Computed values

Crystal, Symmetry, Case, Method, Remark, Top optical phonon [cm-1]
Hg3MgS2Te2, R3m, -1% biaxial strain in the (0001) plane, DFT-PBEsol, without LO-TO splitting, 280